HSE06 hybrid DFT run on Ge2SSe, sheet, +1% biaxial strain in its plane finished: calculated band gap = 1.6 eV
DFT (PBEsol) run on InGa3Al2N6 (Cm, No. 8) finished: CBM effective mass = 0.20 mₑ